## Rb2TaCl6 [Fm-3m]
PET-MAD-S 1.6 (machine-learned potential) results
E_f: -1.9 eV atom⁻¹
observed: Rb2TaCl6 (phase not stated): formation enthalpy = -1669 kJ/mol (single crystal, 298 K)

## In2Ga6As6BiP [Pm]
WC results
remark: doubtful: it includes the strain energy of another functional's geometry
E_f: -0.2 eV atom⁻¹